{"formula": "CdPd", "case": "film, in (110) orientation,, thickness ≈ 11 Å", "xc": "TM", "N(E) within ~0.2 eV of EF [states/eV per atom]": 0.420}
{"formula": "Ga5Co6Hf", "sg": "Cmmm, #65", "case": "(010) face, d_slab = 18.3 Å", "xc": "r²SCAN", "N(E) within ~0.2 eV of EF [states/eV per atom]": 0.431, "spin polarization near the Fermi level [%]": 17.79, "max. atomic spin moment ms [Bohr magnetons]": 1.541}
{"formula": "InRu2Ta", "sg": "Fm-3m, #225", "xc": "BEEF-vdW", "N(E) within ~0.2 eV of EF [states/eV per atom]": 0.159, "Fermi-surface average of vF [10⁵ m/s]": 2.621}
{"formula": "FeLa3C3", "sg": "Cmcm, #63", "case": "(001) face, d_slab = 13.6 Å", "xc": "HSE06", "N(E) within ~0.2 eV of EF [states/eV per atom]": 0.283, "spin polarization near the Fermi level [%]": 7.66, "max. atomic spin moment ms [Bohr magnetons]": 1.828}
{"formula": "zircon-type praseodymium chromate(V)", "case": "(100) face, d_slab = 7.2 Å", "xc": "r²SCAN", "N(E) within ~0.2 eV of EF [states/eV per atom]": 0.275, "spin polarization near the Fermi level [%]": 100, "max. atomic spin moment ms [Bohr magnetons]": 1.788}
{"formula": "Al4NiRh2", "sg": "R-3m, #166", "xc": "HISS", "N(E) within ~0.2 eV of EF [states/eV per atom]": 0.213}
{"formula": "In2AuNi", "sg": "P-3m1, #164", "case": "(10-10) face, d_slab = 14.4 Å", "xc": "r²SCAN", "N(E) within ~0.2 eV of EF [states/eV per atom]": 0.400}
{"formula": "TaZr2S6", "sg": "C2/m, #12", "xc": "r²SCAN", "N(E) within ~0.2 eV of EF [states/eV per atom]": 0.322}
{"formula": "Ni5SiSe2", "sg": "I4/mmm", "xc": "v2-sregTM", "N(E) within ~0.2 eV of EF [states/eV per atom]": 0.547}
{"formula": "Zn3Sr", "sg": "Pmmn, #59", "case": "(100) face, d_slab = 10.7 Å", "xc": "LDA", "N(E) within ~0.2 eV of EF [states/eV per atom]": 0.511}
{"formula": "Al4Cu3Co", "sg": "P4/mmm, #123", "case": "(110) face, d_slab = 10.3 Å", "xc": "HSE06", "N(E) within ~0.2 eV of EF [states/eV per atom]": 0.226, "spin polarization near the Fermi level [%]": -2.39, "max. atomic spin moment ms [Bohr magnetons]": 1.645}
{"formula": "Au2Ca4Ge", "sg": "R-3m, #166", "xc": "r2SCAN+rVV10", "N(E) within ~0.2 eV of EF [states/eV per atom]": 0.290}
{"formula": "Ti3SiC", "sg": "Pnma, #62", "case": "(001) face, d_slab = 11.8 Å", "xc": "PBEsol", "N(E) within ~0.2 eV of EF [states/eV per atom]": 0.855}
{"formula": "Sn5Te6", "sg": "C2/m, #12", "case": "(110) face, d_slab = 18.6 Å", "xc": "PBEsol", "N(E) within ~0.2 eV of EF [states/eV per atom]": 0.539}
{"formula": "Co2AsTe2", "sg": "P63/mmc", "case": "sheet, 3 layers", "xc": "HSE06+D3(BJ)", "N(E) within ~0.2 eV of EF [states/eV per atom]": 0.188}
{"formula": "SnAuSc", "sg": "P63mc, #186", "case": "(10-10) face, d_slab = 11.8 Å", "xc": "PBEsol", "N(E) within ~0.2 eV of EF [states/eV per atom]": 0.525}